Compound; System; Functional; Remark; Effective coordination number in cation layer 1, counted from the positively polarized surface; Effective coordination number in cation layer 2, counted from the positively polarized surface; Effective coordination number in cation layer 3, counted from the positively polarized surface; Effective coordination number in cation layer 4, counted from the positively polarized surface; Effective coordination number in cation layer 5, counted from the positively polarized surface; Effective coordination number in cation layer 6, counted from the positively polarized surface
free-standing wz-ZnO(0001) (bulk space group P6_3mc, thickness of 6 cation layers); (2×2) surface cell, NH2⁻ on the positive face and H⁺ on the negative face, 4 of each added per 36 Å²; r2SCAN+rVV10; not checked against measurements; 3.6; 4.0; 4.0; 4.0; 4.0; 3.1